We ran CAM-B3LYP on Rb2LaBiTe2S2 (P2/m) (remark: doubtful: the cell and its end members may not have kept one structure) and found that its mixing energy relative to Rb$_{2}$LaBiTe$_{4}$ and Rb$_{2}$LaBiS$_{4}$ in the P2/m structure is 37.22 meV per atom.